Calculated properties

crystal & symmetry & case & method & result \\
\hline
ZrInAl₂ (112) surface & I4/mmm, no. 139 & - & r²SCAN & work function 3.86 eV \\
Cu₂ZrSiS₅ & C2, no. 5 & phosphorus at the sulfur position & the study of a defect in DD-RSH-CAM (with r2SCAN's lattice and size correction) & defect's donor level by DD-RSH-CAM, below the conduction-band bottom 1.33 eV; defect's acceptor level by DD-RSH-CAM, above the valence-band top 1.26 eV; defect's deepest level by DD-RSH-CAM, from the nearer band edge 1.04 eV \\
Ca₃Mg₂As₃ & P6₃/mcm, no. 193 & - & r2SCAN+rVV10 & formation energy -0.98 eV per atom \\
Sr3Nb4Zn10 & P-6m2 & - & r2SCAN+rVV10 & volume 21.4 Å³ per atom \\
Li₁₁InMo₆O₂₄ (011̄) surface & P1, no. 1 & - & r²SCAN & surface energy 0.40 J/m² \\
CdBeTe₂ (120) surface & Pna2₁, no. 33 & - & r2SCAN+rVV10 & surface energy 0.41 J/m² \\
CoRhGeO₅ & P2₁/c, no. 14 & spin-unpolarized & r²SCAN & bulk modulus 240 GPa \\
Nd₂MgHfO₆ & P2₁/c, no. 14 & - & r²SCAN & volume 12.8 Å³ per atom \\